Simulation summary

Formula & Symmetry & Case & Method & Specific surface energy [J/m^2] \\
\hline
CuSi2P3 & Imm2 & (001) surface & DFT-r2SCAN & 0.98 \\
CuNb$_{6}$Te(210) surface & Pm$\bar{3}$, #200 & - & DFT-r2SCAN & 1.94 \\
Bi$_{2}$O$_{5}$S(20$\bar{1}$) surface & P1, #1 & - & DFT-r2SCAN & 0.41 \\
MgO$_{6}$Sr$_{2}$Te(211) surface & I4/m, #87 & - & DFT-r2SCAN & 1.47 \\